| crystal | space group | system | theory | remark | result |
|---|---|---|---|---|---|
| reaction TiCpCl3(g) + 4 Al(CH3)3(g) + 13/2 H2(g) → Al3Ti(s) + AlCl3(g) + CpH(g) + 12 CH4(g) | - | - | ωB97M-V with measured sublimation enthalpies and rev-vdW-DF2's formation energy of the solid | this method missed its lab check | reaction enthalpy at 298 K -7.41 eV |
| reaction between HF and Sc(OH)2(NHSc(OH)2(H2O))(H2O) in water yielding Sc(OH)2(NH2)(H2O) and ScF(OH)2(H2O) | - | undissociated molecules at 1 mol/L in pure water, no explicit solvent | ωB97M-V/C-PCM//B3LYP-D4 | checked against only a few measurements | Gibbs energy of reaction at 25 °C -108.2 kJ/mol |
| cyclo[C(CC)CHCHCHCH]* → CHCHCHCHCCC* on Mo(110) | - | - | optB88-vdW//rev-vdW-DF2 | not checked against measurements | reaction energy (each species adsorbed separately) -0.09 eV |
| gas-phase reaction LaMeCl2 → LaCl2 + Me | - | - | a collision-limit estimate on CCSD(T)//PBE0-D3(BJ) | not checked against measurements | log10 of an upper bound on the high-pressure rate constant in s⁻¹ (200 °C) -12.9; log10 of an upper bound on the high-pressure rate constant in s⁻¹ (300 °C) -7.7; log10 of an upper bound on the high-pressure rate constant in s⁻¹ (400 °C) -4.0 |
| SiCl2OH on Si-terminated Mo3Si(110) | - | - | rev-vdW-DF2 | - | net Bader charge on the adsorbate -0.44 e; work function change on adsorption (one adsorbate per 1.35 nm²) 0.13 eV; highest harmonic wavenumber of the adsorbate 3697 cm-1 |
| OH-terminated amorphous SiO2 (4.1 OH nm⁻²) | - | reaction PhSH → SPh* + H* (by S-H scission, opening one of the surface's Si-O bonds; PhSH = benzenethiol), 1.45 nm² cell | r²SCAN+rVV10 | not checked against measurements; one patch of a glass that a learned potential made; the slab has a lower form | reaction energy (from the separated reactants to the adsorbed products) 0.10 eV |
| 4H-SiC | P63mc | Be on Si's site next to interstitial O, 4H polytype, charge -2, Cs symmetry, local vibrational mode: the 3rd highest of 5, mostly of atoms other than the defect's O and Be, in a phonon gap | r2SCAN meta-GGA | - | share of the mode's kinetic energy (on a C 1.87 Å from the defect's Be, the highest in share of 3 such) 0.22; share of the mode's kinetic energy (on a C 1.87 Å from the defect's Be, the 2nd highest in share of 3 such) 0.21; share of the mode's kinetic energy (on a C 1.87 Å from the defect's Be, the 3rd highest in share of 3 such) 0.10; share of the mode's kinetic energy (on the defect's O) 0.03; share of the mode's kinetic energy (on a C 1.42 Å from the defect's O) 0.03; share of the mode's kinetic energy (on a Si 1.82 Å from the defect's O) 0.03 |
| gaseous Hf(O)H | - | name: hydridooxohafnium | binary-encounter-Bethe (BEB) theory on Hartree-Fock orbitals with an ωB97M-V threshold | not checked against measurements; Hartree-Fock's electronic state may differ from DFT's | total electron-impact ionization cross section at 50 eV 6.58 Å²; total electron-impact ionization cross section at 70 eV 6.76 Å²; total electron-impact ionization cross section at 100 eV 6.49 Å²; total electron-impact ionization cross section at 200 eV 5.14 Å²; total electron-impact ionization cross section at 500 eV 3.04 Å²; total electron-impact ionization cross section at 1000 eV 1.85 Å² |
| the reaction MoI4* → MoI3* + I* on Si-terminated tetragonal MoSi2(112) | - | - | harmonic transition-state theory on optB88-vdW//rev-vdW-DF2 | the same calculation in rev-vdW-DF2 missed its lab check on barriers; it probably has a faster way to split; no saddle, as the path falls straight to the products; further bonds break past the saddle | log10 of the forward rate constant in s⁻¹ (200 °C) 12.1; log10 of the forward rate constant in s⁻¹ (300 °C) 12.1; log10 of the forward rate constant in s⁻¹ (400 °C) 12.1; log10 of the backward rate constant in s⁻¹ (300 °C, per site at unit coverages) -3.5; log10 of the reaction probability per collision from the gas (300 °C) 0.0 |
| amorphous Si3N4 with surface densities of 4.3 NH2 and 4.3 NH per nm² | - | Mo(CO)6 adsorbed on a full inhibitor layer of hexafluoroacetylacetone (enol) (bound by Hhfac + NH2* → C5HO2F6* + NH3; 1.7 per nm²), less one molecule per cell,, 1.16 nm² cell | transition-state theory on r²SCAN+rVV10 | not checked against measurements; one patch of a glass that a learned potential made; the slab has a lower form; with estimated vibrations | Arrhenius activation energy of molecular desorption (250 °C) 0.61 eV; log10 of the prefactor of molecular desorption in s⁻¹ (250 °C) 16.4; log10 of the rate constant of molecular desorption in s⁻¹ (150 °C) 9.1; log10 of the rate constant of molecular desorption in s⁻¹ (250 °C) 10.5; log10 of the rate constant of molecular desorption in s⁻¹ (350 °C) 11.5 |
| Au_4/Gr | - | lowest flat-lying form | r²SCAN+rVV10 | - | shortest Au-Au distance within the cluster 2.60 Å; shortest distance to a surface C atom 3.06 Å; net Bader charge on the cluster 0.00 e; net Hirshfeld spin moment on the cluster 0.0 μB; adhesion energy against the free cluster frozen in this shape (positive if bound) 0.85 eV |
| elemental silicon (Si) | - | substitutional germanium dopant next to a substitutional zinc dopant, charge -1, spin 1/2, about Cs symmetry | r²SCAN on HSE06 geometries | sensitive to the k-mesh | net spin on all the Ge atoms 0.27 electrons; net spin on all the Si atoms 0.62 electrons; net spin on all the Zn atoms 0.11 electrons |
| bare Si0.5Ge0.5(100) slab whose surface dimers are buckled with p(2×2) periodicity | - | reaction PH2(tBu) → PH2* + tBu* (PH2(tBu) = (tert-butyl)phosphine), 1.22 nm² cell, gas at 10 Pa | transition-state theory on optB88-vdW//r²SCAN+rVV10 | r2SCAN+rVV10 missed its lab check on sticking probabilities; a by-product's leaving isn't counted; a lower path may exist; one random arrangement of the alloy; with estimated vibrations | log10 of the net rate per site in s⁻¹, ignoring competing reactions (150 °C) -16.4; log10 of the net rate per site in s⁻¹, ignoring competing reactions (250 °C) -10.9; log10 of the net rate per site in s⁻¹, ignoring competing reactions (350 °C) -8.0; log10 of the net rate per site in s⁻¹, ignoring competing reactions (450 °C) -6.9 |
| dissociative electron capture by RuI yielding Ru⁻ + I in the gas phase | - | - | CCSD(T)//ωB97X-D3(BJ) | not checked against measurements; includes a large, rough spin-orbit shift; an atom's spin-orbit lowering may be too small | thermochemical threshold energy at 0 K 1.53 eV |
| gaseous Ru(allyl)Br(CO) | - | name: (allyl)bromo(carbonyl)ruthenium | ωB97M-V//ωB97X-D3(BJ) | - | Ru 4d share of the extra electron's orbital in the relaxed anion 78 %; Br 4p share of the extra electron's orbital in the relaxed anion 8 %; C 2p share of the extra electron's orbital in the relaxed anion 7 %; root-mean-square radius of the extra electron's orbital in the relaxed anion 1.5 Å |
| reaction NiCp(NO)(g) + 2 SiH3N(CH3)2(g) → NiSi2(s) + 2 CH3NCH2(g) + 2 C2H2(g) + CO(g) + 9/2 H2(g) + 1/2 N2(g) | - | - | ωB97M(2) with measured sublimation enthalpies and rev-vdW-DF2's formation energy of the solid | the same calculation in ωB97M-V missed its lab check | reaction enthalpy at 298 K 4.07 eV |